a-InGaZnO4 at a low density of 4.75 g/cm³, Ga atom (bonded to 4 O at 1.81 to 1.94 Å) (the higher in coupling of 2 such), defect-free, quenched sample 1 by r2SCAN with semicore states (remark: such values missed their lab check; a learned potential made the glass) => quadrupole coupling C_Q of ⁷¹Ga 26.9 MHz